First-principles data

formula; space group; method; bulk modulus B [GPa]
Al₃Co₂Pt; P4/mmm, tetragonal; HSE06; 203
Ca₂Rh₃Sb; R-3m, rhombohedral; HSE06; 117
C₂Ge₃Mo₄SiSr₂; I4mm, tetragonal; PBEsol; 146
Ir3Si2; P-3m1; PET-OMAD-S (machine-learned potential); 243